Sc5Ta4S (I4/mmm, #139) / DFT-r2SCAN / formation energy: -0.3 eV/atom
SnGeO4 (Cm) / DFT-PBEsol / formation energy: -1.6 eV/atom
MnFe15 (Pm-3m, #221) / OFR2 (remark: doubtful: it includes the strain energy of another functional's geometry) / formation energy: 0.0 eV/atom
Li3MgPt4Zn4 (Cm, #8) / r2SCAN+SOC / formation energy: -0.6 eV/atom